Calculations on the Zr2C (0001) surface [P-3m1] with r2SCAN meta-GGA yield a surface formation energy of 1.35 J m-2. With r2SCAN meta-GGA, we obtain for the (10-12) surface of Th5Pb3 [P63/mcm] (remark: on (10−12), N next to Th, H to Pb and Th) a DFT-r2SCAN energy of side-by-side NH3 dissociation products of -1.76 eV. With r2SCAN meta-GGA, we obtain for Pd6C [C2/c] a density of 11.04 g/cc, an atomisation energy per atom of 4.56 eV/atom and a density of states at the Fermi energy of 0.342 per eV per atom. With rev-vdW-DF2, we obtain for TlBiO3 [Pnma] a formation enthalpy of -1.00 eV/atom. With DD-r2SCANH with spin-orbit coupling, we obtain for stannite Cu2CdGeSe4 a smallest vertical gap relative to the band gap Eg, both from DD-r2SCANH of 0.00 eV. With HSE06 hybrid DFT, we obtain for InAl7N8 [Cm] an average volume per atom of 10.9 Å3/atom. Calculations on BaSnO2 [P21/c] with r2SCANh yield a formation enthalpy of -2.19 eV/atom. With the study of doping limits (r2SCAN, against HSE06's band edges), we obtain for CuMgInTe3 [Cm] an n-type doping limit below the conduction band minimum of 0.42 eV, a VBM-referenced Fermi energy at the hole-doping limit of 0.24 eV and a min(n-type doping limit below CBM, p-type doping limit above VBM) of 0.24 eV.